Relaxed structures from a DFT study of a neutral Te atom on Si's site in clean Si(001)-2×1, with its top layer of P

They can include metastable forms and reference structures, such as a clean host or a free molecule. Learned potentials proposed many of the starting structures, and made any amorphous part.

A slab (H32P16Si207Te), relaxed in r2SCAN+rVV10 with the first 64 atoms held:
256
Lattice="15.3748 0 0 0 15.3748 0 0 0 32.5" pbc="T T F"
H 1.133 1.922 6
H 2.711 1.922 6
H 4.977 1.922 6
H 6.554 1.922 6
H 8.82 1.922 6
H 10.398 1.922 6
H 12.664 1.922 6
H 14.242 1.922 6
H 1.133 5.766 6
H 2.711 5.766 6
H 4.977 5.766 6
H 6.554 5.766 6
H 8.82 5.766 6
H 10.398 5.766 6
H 12.664 5.766 6
H 14.242 5.766 6
H 1.133 9.609 6
H 2.711 9.609 6
H 4.977 9.609 6
H 6.554 9.609 6
H 8.82 9.609 6
H 10.398 9.609 6
H 12.664 9.609 6
H 14.242 9.609 6
H 1.133 13.453 6
H 2.711 13.453 6
H 4.977 13.453 6
H 6.554 13.453 6
H 8.82 13.453 6
H 10.398 13.453 6
H 12.664 13.453 6
H 14.242 13.453 6
Si 0 1.922 6.968
Si 3.844 1.922 6.968
Si 7.687 1.922 6.968
Si 11.531 1.922 6.968
Si 0 5.766 6.968
Si 3.844 5.766 6.968
Si 7.687 5.766 6.968
Si 11.531 5.766 6.968
Si 0 9.609 6.968
Si 3.844 9.609 6.968
Si 7.687 9.609 6.968
Si 11.531 9.609 6.968
Si 0 13.453 6.968
Si 3.844 13.453 6.968
Si 7.687 13.453 6.968
Si 11.531 13.453 6.968
Si 0 0 8.327
Si 3.844 0 8.327
Si 7.687 0 8.327
Si 11.531 0 8.327
Si 0 3.844 8.327
Si 3.844 3.844 8.327
Si 7.687 3.844 8.327
Si 11.531 3.844 8.327
Si 0 7.687 8.327
Si 3.844 7.687 8.327
Si 7.687 7.687 8.327
Si 11.531 7.687 8.327
Si 0 11.531 8.327
Si 3.844 11.531 8.327
Si 7.687 11.531 8.327
Si 11.531 11.531 8.327
Si 1.922 0.001 9.679
Si 5.766 0 9.69
Si 9.609 0 9.679
Si 13.453 0 9.689
Si 1.922 3.844 9.679
Si 5.766 3.844 9.69
Si 9.609 3.844 9.679
Si 13.453 3.844 9.69
Si 1.922 7.688 9.679
Si 5.766 7.687 9.689
Si 9.609 7.688 9.679
Si 13.453 7.688 9.69
Si 1.922 11.53 9.679
Si 5.766 11.531 9.69
Si 9.609 11.531 9.679
Si 13.453 11.531 9.689
Si 1.923 1.922 11.034
Si 9.609 1.922 11.033
Si 1.922 5.766 11.033
Si 9.608 5.766 11.033
Si 1.923 9.609 11.034
Si 9.609 9.609 11.033
Si 1.922 13.453 11.03
Si 9.608 13.453 11.032
Si 5.765 1.922 11.052
Si 13.454 1.922 11.053
Si 5.765 5.766 11.052
Si 13.453 5.766 11.052
Si 5.765 9.609 11.052
Si 13.454 9.609 11.053
Si 5.765 13.453 11.052
Si 13.453 13.453 11.051
Si 0.013 1.921 12.402
Si 3.833 1.922 12.403
Si 7.698 1.922 12.402
Si 11.519 1.921 12.401
Si 0.012 5.766 12.401
Si 3.832 5.765 12.402
Si 7.698 5.766 12.402
Si 11.519 5.766 12.4
Si 0.013 9.61 12.403
Si 3.833 9.609 12.403
Si 7.698 9.61 12.402
Si 11.519 9.61 12.401
Si 0.013 13.453 12.398
Si 3.831 13.453 12.4
Si 7.698 13.453 12.402
Si 11.519 13.453 12.399
Si 3.825 -0.002 13.76
Si 7.702 0 13.761
Si 0.021 3.844 13.761
Si 3.827 3.844 13.762
Si 7.702 3.844 13.761
Si 11.514 3.844 13.759
Si 0.021 7.687 13.761
Si 3.827 7.686 13.762
Si 7.702 7.687 13.761
Si 11.514 7.688 13.759
Si 0.02 11.534 13.76
Si 3.825 11.532 13.76
Si 7.702 11.532 13.761
Si 11.513 11.533 13.759
Si 0.02 15.372 13.759
Si 11.513 15.373 13.759
Si 5.765 3.845 15.087
Si 13.454 3.842 15.079
Si 5.765 7.686 15.087
Si 13.454 7.689 15.079
Si 5.762 11.534 15.083
Si 13.454 11.536 15.078
Si 5.762 15.372 15.083
Si 13.454 15.37 15.078
Si 1.923 -0.001 15.158
Si 1.924 3.845 15.16
Si 9.608 3.842 15.154
Si 1.924 7.687 15.16
Si 9.608 7.689 15.154
Si 1.923 11.532 15.158
Si 9.608 11.534 15.155
Si 9.608 15.372 15.155
Si 5.755 1.919 16.425
Si 13.458 1.917 16.418
Si 5.762 5.766 16.434
Si 13.461 5.766 16.42
Si 5.755 9.612 16.425
Si 13.458 9.614 16.418
Si 5.763 13.453 16.432
Si 13.452 13.453 16.429
Si 1.924 1.922 16.533
Si 9.605 1.92 16.528
Si 1.93 5.766 16.537
Si 9.605 5.766 16.526
Si 1.924 9.61 16.532
Si 9.605 9.611 16.528
Si 1.926 13.453 16.533
Si 9.605 13.453 16.534
Si 3.896 1.926 17.848
Si 7.624 1.911 17.83
Si 11.589 1.911 17.823
Si 15.319 1.919 17.835
Si 7.635 5.766 17.841
Si 11.588 5.766 17.822
Si 15.323 5.766 17.837
Si 3.896 9.605 17.848
Si 7.624 9.62 17.83
Si 11.589 9.62 17.823
Si 15.319 9.612 17.834
Si 3.9 13.453 17.848
Si 7.629 13.453 17.846
Si 11.582 13.453 17.839
Si 15.322 13.453 17.835
Si 3.902 5.765 17.856
Si 3.925 0.003 19.206
Si 7.601 0.001 19.206
Si 11.608 0.001 19.199
Si 3.937 3.843 19.217
Si 7.573 3.833 19.189
Si 11.648 3.84 19.173
Si 15.302 3.841 19.193
Si 3.937 7.688 19.217
Si 7.573 7.698 19.189
Si 11.648 7.691 19.173
Si 15.303 7.69 19.193
Si 3.925 11.528 19.206
Si 7.601 11.53 19.206
Si 11.608 11.531 19.199
Si 15.299 11.533 19.195
Si 15.298 15.372 19.195
Si 9.623 3.729 20.291
Si 9.623 7.802 20.292
Si 1.921 0.001 20.397
Si 9.606 0.001 20.396
Si 1.923 3.843 20.396
Si 1.923 7.688 20.397
Si 1.922 11.53 20.398
Si 9.606 11.53 20.396
Si 5.763 0.01 20.73
Si 13.462 3.835 20.715
Si 13.462 7.697 20.715
Si 5.763 11.522 20.73
Si 13.455 11.535 20.707
Si 13.455 15.371 20.707
Si 5.769 3.876 20.758
Si 5.769 7.656 20.758
Si 1.921 1.922 21.683
Si 9.593 1.907 21.713
Si 1.883 5.766 21.679
Si 1.921 9.609 21.683
Si 9.593 9.624 21.713
Si 1.921 13.453 21.681
Si 9.609 13.453 21.68
Te 9.279 5.765 21.781
Si 13.458 1.911 22.13
Si 13.436 5.766 22.119
Si 13.458 9.62 22.13
Si 5.763 13.453 22.138
Si 13.454 13.453 22.132
Si 5.769 1.932 22.155
Si 5.797 5.766 22.238
Si 5.769 9.599 22.155
Si 0.217 1.919 23.246
Si 11.322 1.918 23.249
Si 3.595 5.765 23.22
Si 0.217 9.612 23.247
Si 11.322 9.613 23.25
Si 0.219 13.453 23.246
Si 7.908 13.453 23.246
Si 11.312 13.453 23.246
Si 3.617 1.931 23.256
Si 7.904 1.927 23.304
Si 0.192 5.766 23.251
Si 11.328 5.766 23.326
Si 3.617 9.601 23.257
Si 7.903 9.605 23.304
Si 3.62 13.453 23.252
Si 7.153 5.765 24.365
P 3.063 0.001 24.523
P 10.76 -0.001 24.526
P 0.749 3.841 24.52
P 10.785 3.824 24.539
P 3.048 3.857 24.514
P 0.75 7.69 24.52
P 3.048 7.674 24.514
P 10.785 7.707 24.539
P 0.766 11.533 24.522
P 3.063 11.53 24.523
P 8.458 11.548 24.521
P 10.76 11.533 24.527
P 0.766 15.373 24.522
P 8.459 15.359 24.521
P 8.504 3.737 24.665
P 8.504 7.794 24.663

A slab (H32P16Si207Te), relaxed in r2SCAN+rVV10 with the first 64 atoms held:
256
Lattice="15.3748 0 0 0 15.3748 0 0 0 32.5" pbc="T T F"
H 1.133 1.922 6
H 2.711 1.922 6
H 4.977 1.922 6
H 6.554 1.922 6
H 8.82 1.922 6
H 10.398 1.922 6
H 12.664 1.922 6
H 14.242 1.922 6
H 1.133 5.766 6
H 2.711 5.766 6
H 4.977 5.766 6
H 6.554 5.766 6
H 8.82 5.766 6
H 10.398 5.766 6
H 12.664 5.766 6
H 14.242 5.766 6
H 1.133 9.609 6
H 2.711 9.609 6
H 4.977 9.609 6
H 6.554 9.609 6
H 8.82 9.609 6
H 10.398 9.609 6
H 12.664 9.609 6
H 14.242 9.609 6
H 1.133 13.453 6
H 2.711 13.453 6
H 4.977 13.453 6
H 6.554 13.453 6
H 8.82 13.453 6
H 10.398 13.453 6
H 12.664 13.453 6
H 14.242 13.453 6
Si 0 1.922 6.968
Si 3.844 1.922 6.968
Si 7.687 1.922 6.968
Si 11.531 1.922 6.968
Si 0 5.766 6.968
Si 3.844 5.766 6.968
Si 7.687 5.766 6.968
Si 11.531 5.766 6.968
Si 0 9.609 6.968
Si 3.844 9.609 6.968
Si 7.687 9.609 6.968
Si 11.531 9.609 6.968
Si 0 13.453 6.968
Si 3.844 13.453 6.968
Si 7.687 13.453 6.968
Si 11.531 13.453 6.968
Si 0 0 8.327
Si 3.844 0 8.327
Si 7.687 0 8.327
Si 11.531 0 8.327
Si 0 3.844 8.327
Si 3.844 3.844 8.327
Si 7.687 3.844 8.327
Si 11.531 3.844 8.327
Si 0 7.687 8.327
Si 3.844 7.687 8.327
Si 7.687 7.687 8.327
Si 11.531 7.687 8.327
Si 0 11.531 8.327
Si 3.844 11.531 8.327
Si 7.687 11.531 8.327
Si 11.531 11.531 8.327
Si 1.922 0.001 9.679
Si 5.766 0.001 9.688
Si 9.609 0.001 9.679
Si 13.453 0.002 9.687
Si 1.922 3.842 9.68
Si 5.766 3.843 9.689
Si 9.609 3.842 9.68
Si 13.453 3.843 9.69
Si 1.922 7.686 9.68
Si 5.766 7.686 9.689
Si 9.609 7.686 9.68
Si 13.453 7.686 9.689
Si 1.922 11.532 9.68
Si 5.766 11.532 9.689
Si 9.609 11.532 9.68
Si 13.453 11.532 9.689
Si 1.922 1.921 11.035
Si 9.609 1.921 11.035
Si 1.921 5.764 11.034
Si 9.61 5.764 11.034
Si 1.921 9.609 11.033
Si 9.61 9.609 11.033
Si 13.453 9.609 11.05
Si 1.921 13.455 11.034
Si 9.61 13.455 11.034
Si 13.453 13.458 11.048
Si 5.766 1.921 11.053
Si 13.453 1.921 11.053
Si 5.766 5.764 11.052
Si 13.453 5.764 11.053
Si 5.766 9.609 11.05
Si 5.765 13.455 11.051
Si 0.01 1.919 12.403
Si 3.833 1.92 12.403
Si 7.698 1.92 12.403
Si 11.521 1.919 12.403
Si 0.011 5.762 12.403
Si 3.833 5.762 12.401
Si 7.699 5.762 12.401
Si 11.52 5.762 12.403
Si 0.01 9.609 12.4
Si 3.833 9.61 12.399
Si 7.698 9.61 12.399
Si 11.522 9.609 12.4
Si 0.008 13.459 12.399
Si 3.833 13.458 12.4
Si 7.698 13.458 12.4
Si 11.523 13.459 12.4
Si 0.018 0.001 13.768
Si 3.828 0.001 13.767
Si 7.703 0.001 13.767
Si 11.513 0.001 13.768
Si 0.015 3.839 13.763
Si 3.827 3.841 13.763
Si 7.704 3.841 13.763
Si 11.516 3.84 13.763
Si 0.014 7.685 13.759
Si 3.825 7.686 13.756
Si 7.706 7.686 13.756
Si 11.517 7.686 13.759
Si 0.009 11.535 13.752
Si 3.825 11.535 13.754
Si 7.706 11.535 13.754
Si 11.522 11.535 13.752
Si 5.766 0.005 15.094
Si 13.453 -0.001 15.091
Si 5.766 3.834 15.087
Si 13.453 3.837 15.09
Si 5.765 7.682 15.076
Si 13.453 7.681 15.088
Si 1.915 11.545 15.14
Si 5.766 11.545 15.074
Si 9.616 11.545 15.14
Si 13.453 11.529 15.086
Si 1.925 0.003 15.164
Si 9.606 0.004 15.164
Si 1.921 3.832 15.157
Si 9.61 3.833 15.157
Si 1.921 7.684 15.151
Si 9.61 7.684 15.151
Si 5.765 1.923 16.449
Si 13.453 1.919 16.44
Si 5.766 5.763 16.423
Si 13.453 5.759 16.434
Si 5.765 9.615 16.402
Si 13.453 9.604 16.431
Si 13.453 13.449 16.433
Si 5.766 13.455 16.437
Si 1.931 1.92 16.548
Si 9.6 1.92 16.548
Si 1.912 5.759 16.523
Si 9.62 5.759 16.523
Si 1.901 9.621 16.502
Si 9.629 9.622 16.502
Si 1.924 13.452 16.532
Si 9.607 13.452 16.532
Si 11.581 1.917 17.847
Si 15.325 1.917 17.847
Si 3.893 5.727 17.825
Si 7.638 5.727 17.826
Si 11.584 5.753 17.845
Si 15.322 5.753 17.845
Si 11.582 9.604 17.841
Si 15.323 9.604 17.841
Si 3.884 9.665 17.79
Si 7.646 9.666 17.79
Si 11.582 13.448 17.839
Si 15.324 13.448 17.839
Si 3.897 13.468 17.847
Si 7.634 13.468 17.847
Si 3.904 1.928 17.868
Si 7.627 1.928 17.868
Si 3.781 7.716 19.057
Si 7.749 7.716 19.058
Si 3.937 0.001 19.227
Si 7.595 0.001 19.226
Si 3.944 3.845 19.247
Si 7.587 3.845 19.247
Si 11.6 3.836 19.212
Si 15.305 3.836 19.212
Si 11.608 7.678 19.198
Si 15.297 7.678 19.198
Si 3.914 11.543 19.208
Si 7.618 11.543 19.207
Si 11.609 11.524 19.198
Si 15.297 11.525 19.198
Si 11.602 15.366 19.202
Si 15.305 15.366 19.201
Si 1.926 3.833 20.42
Si 9.605 3.833 20.42
Si 1.905 7.661 20.434
Si 9.626 7.661 20.434
Si 1.917 11.523 20.406
Si 9.614 11.523 20.406
Si 1.926 15.371 20.408
Si 9.605 15.371 20.408
Si 13.453 3.833 20.711
Si 13.453 7.68 20.706
Si 5.766 11.542 20.717
Si 13.453 11.521 20.709
Si 13.453 15.359 20.701
Si 5.766 -0.001 20.765
Si 5.766 3.826 20.797
Te 5.765 7.52 20.765
Si 1.923 1.909 21.708
Si 9.609 1.908 21.707
Si 1.958 5.738 21.728
Si 9.573 5.738 21.729
Si 1.926 9.601 21.691
Si 9.606 9.6 21.692
Si 1.922 13.446 21.689
Si 9.608 13.445 21.689
Si 13.453 1.898 22.116
Si 13.453 5.763 22.117
Si 13.453 9.599 22.125
Si 13.452 13.441 22.126
Si 5.766 1.933 22.22
Si 5.766 9.715 22.238
Si 5.765 13.442 22.153
Si 5.765 4.79 22.988
Si 0.194 1.9 23.244
Si 11.337 1.899 23.244
Si 0.203 5.747 23.241
Si 11.328 5.747 23.241
Si 0.212 13.44 23.247
Si 11.319 13.439 23.246
Si 3.604 1.922 23.3
Si 7.928 1.922 23.3
Si 0.212 9.59 23.251
Si 3.592 9.58 23.297
Si 7.94 9.58 23.296
Si 11.321 9.589 23.253
Si 3.617 13.443 23.263
Si 7.914 13.442 23.264
Si 3.598 5.701 23.372
Si 7.932 5.701 23.372
P 0.655 3.814 24.538
P 10.876 3.814 24.537
P 0.725 7.675 24.534
P 10.807 7.674 24.534
P 0.755 11.515 24.52
P 3.051 11.521 24.542
P 8.48 11.52 24.542
P 10.776 11.515 24.521
P 0.742 15.353 24.525
P 3.04 15.353 24.538
P 8.491 15.353 24.539
P 10.789 15.352 24.525
P 2.938 3.804 24.592
P 8.594 3.804 24.592
P 3.022 7.672 24.584
P 8.508 7.671 24.583

A slab (H32P16Si207Te), relaxed in r2SCAN+rVV10 with the first 64 atoms held:
256
Lattice="15.3748 0 0 0 15.3748 0 0 0 32.5" pbc="T T F"
H 1.133 1.922 6
H 2.711 1.922 6
H 4.977 1.922 6
H 6.554 1.922 6
H 8.82 1.922 6
H 10.398 1.922 6
H 12.664 1.922 6
H 14.242 1.922 6
H 1.133 5.766 6
H 2.711 5.766 6
H 4.977 5.766 6
H 6.554 5.766 6
H 8.82 5.766 6
H 10.398 5.766 6
H 12.664 5.766 6
H 14.242 5.766 6
H 1.133 9.609 6
H 2.711 9.609 6
H 4.977 9.609 6
H 6.554 9.609 6
H 8.82 9.609 6
H 10.398 9.609 6
H 12.664 9.609 6
H 14.242 9.609 6
H 1.133 13.453 6
H 2.711 13.453 6
H 4.977 13.453 6
H 6.554 13.453 6
H 8.82 13.453 6
H 10.398 13.453 6
H 12.664 13.453 6
H 14.242 13.453 6
Si 0 1.922 6.968
Si 3.844 1.922 6.968
Si 7.687 1.922 6.968
Si 11.531 1.922 6.968
Si 0 5.766 6.968
Si 3.844 5.766 6.968
Si 7.687 5.766 6.968
Si 11.531 5.766 6.968
Si 0 9.609 6.968
Si 3.844 9.609 6.968
Si 7.687 9.609 6.968
Si 11.531 9.609 6.968
Si 0 13.453 6.968
Si 3.844 13.453 6.968
Si 7.687 13.453 6.968
Si 11.531 13.453 6.968
Si 0 0 8.327
Si 3.844 0 8.327
Si 7.687 0 8.327
Si 11.531 0 8.327
Si 0 3.844 8.327
Si 3.844 3.844 8.327
Si 7.687 3.844 8.327
Si 11.531 3.844 8.327
Si 0 7.687 8.327
Si 3.844 7.687 8.327
Si 7.687 7.687 8.327
Si 11.531 7.687 8.327
Si 0 11.531 8.327
Si 3.844 11.531 8.327
Si 7.687 11.531 8.327
Si 11.531 11.531 8.327
Si 1.922 0 9.673
Si 5.767 0 9.691
Si 9.609 0 9.679
Si 13.452 0 9.691
Si 1.922 3.843 9.678
Si 5.766 3.844 9.691
Si 9.609 3.844 9.68
Si 13.452 3.844 9.691
Si 1.922 7.687 9.677
Si 5.766 7.687 9.69
Si 9.609 7.687 9.679
Si 13.452 7.687 9.69
Si 1.922 11.531 9.678
Si 5.766 11.531 9.691
Si 9.609 11.531 9.68
Si 13.452 11.531 9.691
Si 1.922 1.919 11.026
Si 9.609 1.921 11.033
Si 1.922 5.766 11.029
Si 9.609 5.766 11.033
Si 1.922 9.609 11.029
Si 9.609 9.609 11.033
Si 1.922 13.456 11.026
Si 9.609 13.453 11.033
Si 5.768 1.923 11.055
Si 13.451 1.922 11.055
Si 5.766 5.766 11.054
Si 13.452 5.766 11.054
Si 5.767 9.609 11.054
Si 13.452 9.609 11.054
Si 5.768 13.452 11.055
Si 13.45 13.452 11.055
Si 0.015 1.919 12.396
Si 3.829 1.918 12.396
Si 7.703 1.924 12.406
Si 11.516 1.923 12.406
Si 0.013 5.766 12.399
Si 3.83 5.766 12.399
Si 7.701 5.767 12.404
Si 11.517 5.766 12.404
Si 0.014 9.609 12.399
Si 3.83 9.608 12.399
Si 7.701 9.609 12.404
Si 11.518 9.608 12.404
Si 0.014 13.456 12.396
Si 3.829 13.456 12.396
Si 7.703 13.452 12.406
Si 11.516 13.451 12.406
Si 0.027 3.84 13.75
Si 3.817 3.84 13.75
Si 0.026 11.535 13.75
Si 3.817 11.535 13.75
Si 0.019 0 13.758
Si 3.825 0 13.758
Si 7.707 0 13.763
Si 11.512 0 13.763
Si 7.71 3.847 13.765
Si 11.509 3.847 13.765
Si 0.023 7.688 13.758
Si 3.821 7.687 13.758
Si 7.706 7.688 13.765
Si 11.512 7.687 13.765
Si 7.71 11.528 13.765
Si 11.508 11.528 13.765
Si 5.764 0 15.08
Si 13.454 0 15.08
Si 5.757 3.835 15.065
Si 13.462 3.835 15.065
Si 5.761 7.688 15.076
Si 13.457 7.687 15.076
Si 5.757 11.54 15.065
Si 13.462 11.539 15.065
Si 1.922 0 15.156
Si 9.609 0 15.162
Si 1.922 3.845 15.155
Si 9.609 3.855 15.174
Si 1.922 7.687 15.162
Si 9.609 7.687 15.166
Si 1.922 11.53 15.155
Si 9.609 11.52 15.174
Si 5.759 1.923 16.419
Si 13.459 1.923 16.419
Si 5.744 5.758 16.401
Si 13.475 5.757 16.401
Si 5.743 9.618 16.401
Si 13.474 9.617 16.401
Si 5.76 13.452 16.419
Si 13.459 13.452 16.419
Si 1.921 1.924 16.528
Si 9.609 1.926 16.536
Si 1.923 5.763 16.535
Si 1.922 9.612 16.535
Si 9.61 13.449 16.536
Si 1.923 13.451 16.528
Si 9.61 5.78 16.559
Si 9.609 9.595 16.56
Si 3.897 1.923 17.833
Si 7.624 1.923 17.83
Si 11.594 1.924 17.83
Si 15.32 1.923 17.833
Si 7.592 5.746 17.815
Si 11.627 5.747 17.814
Si 3.9 5.765 17.835
Si 15.32 5.764 17.835
Si 3.899 9.612 17.835
Si 7.592 9.628 17.814
Si 11.626 9.628 17.816
Si 15.319 9.61 17.834
Si 3.898 13.452 17.833
Si 7.625 13.451 17.83
Si 11.594 13.451 17.83
Si 15.321 13.452 17.833
Si 7.246 7.687 19.076
Si 11.97 7.687 19.078
Si 3.922 0 19.19
Si 7.595 0 19.188
Si 11.623 0 19.188
Si 15.297 0 19.19
Si 3.918 3.845 19.193
Si 7.577 3.844 19.198
Si 11.638 3.845 19.197
Si 15.299 3.844 19.194
Si 3.911 7.689 19.189
Si 15.307 7.686 19.189
Si 3.919 11.531 19.194
Si 7.58 11.53 19.197
Si 11.641 11.531 19.198
Si 15.301 11.53 19.193
Si 9.608 3.805 20.334
Te 9.608 7.689 20.277
Si 9.61 11.571 20.334
Si 1.922 0 20.384
Si 9.609 0 20.358
Si 1.921 3.844 20.386
Si 1.922 7.688 20.373
Si 1.923 11.531 20.386
Si 5.759 0 20.704
Si 13.46 0 20.704
Si 5.748 3.84 20.714
Si 13.468 3.84 20.715
Si 5.75 11.535 20.715
Si 13.471 11.535 20.715
Si 5.661 7.688 20.769
Si 13.56 7.688 20.768
Si 1.921 1.921 21.667
Si 9.609 1.907 21.654
Si 1.922 5.771 21.659
Si 1.922 9.605 21.659
Si 1.923 13.454 21.667
Si 9.61 13.468 21.654
Si 9.61 5.611 21.759
Si 9.609 9.765 21.76
Si 5.756 1.917 22.127
Si 13.462 1.918 22.127
Si 5.732 5.751 22.143
Si 13.487 5.752 22.143
Si 5.732 9.624 22.144
Si 13.487 9.624 22.143
Si 5.757 13.458 22.127
Si 13.463 13.458 22.127
Si 0.227 1.919 23.239
Si 3.616 1.918 23.239
Si 7.906 1.916 23.216
Si 11.312 1.915 23.217
Si 0.248 5.758 23.248
Si 3.597 5.757 23.247
Si 7.873 5.776 23.249
Si 11.346 5.776 23.248
Si 0.247 9.618 23.247
Si 3.596 9.617 23.248
Si 7.874 9.6 23.25
Si 11.346 9.598 23.249
Si 0.228 13.457 23.239
Si 3.617 13.456 23.239
Si 7.907 13.46 23.217
Si 11.314 13.46 23.217
P 0.773 0.001 24.511
P 3.071 0 24.511
P 8.461 0.001 24.489
P 10.758 0.001 24.488
P 0.775 3.838 24.515
P 3.069 3.835 24.514
P 8.456 3.843 24.478
P 10.761 3.841 24.477
P 0.777 7.688 24.514
P 3.068 7.687 24.514
P 8.463 7.688 24.491
P 10.757 7.687 24.491
P 0.775 11.54 24.514
P 3.069 11.537 24.515
P 8.458 11.535 24.478
P 10.763 11.533 24.477
